Simulation summary

According to HISS, Ge on Si's site near the interface of pseudomorphic Si0.5Ge0.5 on Si(001) (Δz = 0.7 Å into Si from interface 1, bonded to 1 Ge, 3 Si) (remark: one site in one model; shallow levels aren't counted) has a stable charge across the gap of Si0.5Ge0.5 of 0.00 e.